Calculated properties

Compound; Case; Theory; Remark; Static relative permittivity εr (lowest principal value); Middle eigenvalue of ε_static; ε_static (largest eigenvalue)
TiO2:W,N (rutile, 1 W_Ti + 2 N_O in 16 f.u.); most stable configuration found, relaxed to zero stress, Fmm2, undistorted rutile axes a ≤ b, single-domain at 0 K, fixed strain; DFT-PBEsol; "the same calculation in r2SCAN+rVV10 missed its lab check; a very soft mode makes the permittivity uncertain along one axis; functionals disagree over twofold along one direction; the cell is polar, so this may be a frozen ferroelectric's response; undoped rutile TiO2 comes out much too soft"; 168; 200; 510
perovskite SrHfO3 with 1 Na for Sr and 1 F for O in 8 formula units; lowest arrangement found, stress-free, space group Pm, pseudocubic axes a ≤ b ≤ c, single domain at 0 K and fixed strain; r2SCAN+rVV10 with PBEsol's Born charges and ε∞; "this method missed its lab check; its force constants are noisier than usual"; 23.7; 27.3; 28.0
perovskite BaZrO3 with 1 La for Ba and 1 N for O in 8 formula units; lowest arrangement found, stress-free, space group P1, pseudocubic axes a ≤ b ≤ c, single domain at 0 K and fixed strain; DFT (LDA); "the same calculation in r2SCAN+rVV10 missed its lab check; a very soft mode makes the permittivity uncertain along one axis; functionals disagree on whether it's polar; the cell is polar, so this may be a frozen ferroelectric's response"; 41.3; 42.7; 97.7
perovskite CaTiO3 with 1 substitutional W_Ti and 1 V_Ca in 8 formula units; most favorable arrangement found, cell and ions relaxed, space group P1, pseudo-cubic axes with a ≤ b ≤ c, monodomain fixed-strain response at 0 K; DFT-PBEsol; "the same calculation in r2SCAN+rVV10 missed its lab check; the perovskite cell's tilts and polarity may come from its cation order; the cell is polar, so this may be a frozen ferroelectric's response; r2SCAN+rVV10 overestimates undoped CaTiO3's permittivity"; 99.9; 142; 164
rutile-type TiO2 with 1 Ga and 1 V substituted on the Ti sublattice per 16-formula-unit cell; single-domain Cm phase, lowest-energy configuration sampled, clamped at its stress-free lattice, 0 K, parent rutile axes ordered a ≤ b; r2SCAN+rVV10 with PBEsol's Born charges and ε∞; "this method missed its lab check; the cell is polar, so this may be a frozen ferroelectric's response; undoped rutile TiO2 comes out much too soft"; 132; 191; 193
Sr5Ti4O13 in the Ruddlesden-Popper structure with aluminum and niobium dopants on titanium sites (1 Al and 1 Nb in 2 formula units); lowest-energy arrangement among those sampled, no residual stress, space group C2, a ≤ b on the ideal RP lattice, single domain, 0 K, constant-strain conditions; DFT-PBEsol; the same calculation in r2SCAN+rVV10 missed its lab check; 34.2; 225; 245
a (111) superlattice of rock-salt MgO and ZnO; 2 and 1 cation planes in turn, stress-free, space group P-3m1, pseudocubic axes a ≤ b ≤ c, single domain at 0 K and fixed strain; r2SCAN+rVV10 with PBEsol's Born charges and ε∞; "not checked against measurements; r2SCAN+rVV10 misses the rise in permittivity seen in real (Be,Mg)O films"; 11.8; 12.8; 12.8
Ruddlesden-Popper Sr4Ti3O10 with 4 Sr replaced by Pb per 2 formula units; lowest-energy arrangement among those sampled, no residual stress, space group P1, a ≤ b on the ideal RP lattice, single domain, 0 K, constant-strain conditions; r2SCAN+rVV10 with PBEsol's Born charges and ε∞; "this method missed its lab check; the cell is polar, so this may be a frozen ferroelectric's response; its symmetry isn't settled"; 38.4; 91.1; 130